[HSE06-D3(BJ)//r2SCAN+rVV10] (101)-oriented alpha-cristobalite SiO2 with a silanol number of 4.9 OH/nm2 (all single silanols), reaction O-SiH(NMe2)2* + NH2 → O-SiH(NMe2)(NMeCH2)* + NH3 (hydrogen abstraction by a radical; following O-H* + SiH(NMe2)3 → O-SiH(NMe2)2* + HNMe2; the grafted Si is bonded to one O of the surface), 1.63 nm² cell: slab LUMO energy relative to vacuum after the reaction step (any gaseous product removed) = -1.15 eV